Crystal; Space group; Case; Method; Remark; Result
CF2 on Si(100)-(2×1) where every dimer carries one OH on one atom and one H on the other, the OH always on the same side of the row; -; coverage 0.85 per nm², reacted: CHF2 (with H from the surface, on O); rev-vdW-DF2//r²SCAN+rVV10; "not checked against measurements; other products may be lower"; reactive adsorption energy from the gas (negative if exothermic) -2.68 eV
2L InSe in the parallel AbbA BccB structure; -; at +2% biaxial strain, sites lettered from the bottom, anions in capitals; LDA; not checked against measurements; "interlayer spacing between the facing atomic planes 2.822 Å; electrostatic potential step (vacuum above minus below) 0.7 mV; interlayer shear mode of rigid layers 15.2 cm-1; interlayer breathing mode of rigid layers 25.4 cm-1; mean electrostatic potential at the upper layer's atoms minus the lower's -2.5 mV"
C2H6/a-Si3N4 (4.3 NH2 nm⁻², 4.3 NH nm⁻²); -; coverage 0.86 per nm², intact; r²SCAN+rVV10; "one small patch, and a learned potential made the glass; the surface is metastable, as it has a lower form"; "deformation energy of the surface 0.01 eV; deformation energy of the adsorbate 0.01 eV; interaction energy of the deformed adsorbate and surface -0.33 eV; nonlocal dispersion term of the adsorption energy -0.21 eV"
zinc-blende boron phosphide; F-43m, #216; point defect Zr_B; r2SCAN; -; "unpaired electrons (charge +1) 0.0; unpaired electrons (charge 0) 1; local moment on the Zr atom (charge 0, in its PAW sphere) 0.28 μB"
reduced-density amorphous InGaZnO4 (ρ = 5.24 g cm⁻³); -; "O atom (bonded to 1 Ga and 2 Zn; 2.81 Å from the defect) at interstitial H (charge -1; as H on metal; nearest metals Zn at 1.6 Å, Zn at 1.8 Å, Zn at 3.3 Å, Ga at 3.4 Å and Ga at 3.7 Å)"; LAK on r²SCAN geometries; "such values missed their lab check; a learned potential made the glass; usually not the lowest form at this charge; the sign means little, as η is near 1"; quadrupole coupling C_Q of ¹⁷O 3.93 MHz
amorphous mixed oxide of indium, gallium and zinc in the atomic proportions 2:1:1; -; "O atom (bonded to 2 In and 1 Zn; 3.33 Å from the defect) at an O vacancy (charge 0; the missing O was bonded to 4 In; nearest metals In at 1.9 Å, In at 2.2 Å, In at 2.6 Å, In at 2.7 Å and Zn at 3.2 Å)"; r2SCAN; "such values missed their lab check; a learned potential made the glass"; "quadrupole coupling C_Q of ¹⁷O 2.84 MHz; field-gradient asymmetry η 0.63"
[AlCl2(H2O)4]+ in water; -; octahedral, singlet; ωB97M-V/SMD//B3LYP-D4 with no outer waters; a structure keeps a stray imaginary mode; "HOMO energy -10.861 eV; LUMO energy (may be a diffuse state) 0.324 eV; continuum solvation energy -336.6 kJ/mol; dipole moment (about the center of mass) 3.99 D"
bare (110)-oriented molybdenum surface; -; ordered monolayer of the phosphonic acid C18H39O3P (R-PO(OH)2 → RPO3H* + ½ H2, R = octadecyl), 4.09 molecules per nm², 2 per cell; rev-vdW-DF2; "this kind of calculation missed its lab check; such changes were mostly too negative"; change in work function on coating -1.98 eV
bare RuAl(110); -; Mo atom (bonded to 2 O and 2 Cl, and to 2 Ru and Al of the surface) of intact adsorbed MoO2Cl2, coverage 1.00 per nm²; PBEsol ΔSCF on r²SCAN+rVV10 geometries; "its lab check passed, but had no case like this; partly dissociated, with a bond stretched by over 18%; its calibration, in a metal, may not carry over; at best metastable, as a reacted form is lower; less sure for a transition metal in a compound"; core-level Mo 3d5/2 binding energy (from the Fermi level, calibrated to one measured line) 229.28 eV
gas-phase dissociative ionization e⁻ + Si(vinyl)F → Si(vinyl) + F⁺ + 2 e⁻; -; -; B2GP-PLYP-D3(BJ)//ωB97X-D3(BJ); not checked against measurements; thermochemical threshold energy at 0 K 23.64 eV
hydroxylated monoclinic HfO2(-111), with 2.3 terminal OH and 2.3 bridging OH per nm²; -; "surface Hf atom (bonded to 6 O, and to S of the adsorbate; 1.8 Å below the adsorbate-free surface's top heavy atom) beside intact adsorbed EtSH, coverage 0.76 per nm²"; r²SCAN ΔSCF on r²SCAN+rVV10 geometries; "its lab check passed, but had no case like this; its calibration, in a metal, may not carry over; less sure for a transition metal in a compound"; core-level Hf 4f7/2 binding energy (from the vacuum level of the adsorbate-free surface, calibrated to one measured line) 21.43 eV
the reaction MeCpH* → (MeCp)* + H* on Al/Sc-terminated Al3Sc(111); -; MeCpH: 1-methylcyclopentadiene; harmonic transition-state theory on RPBE//rev-vdW-DF2; -; "log10 of the forward rate constant in s⁻¹ (200 °C) 10.1; log10 of the forward rate constant in s⁻¹ (300 °C) 10.6; log10 of the forward rate constant in s⁻¹ (400 °C) 11.0; log10 of the backward rate constant in s⁻¹ (300 °C, per site at unit coverages) 2.6; log10 of the reaction probability per collision from the gas (300 °C) -7.6"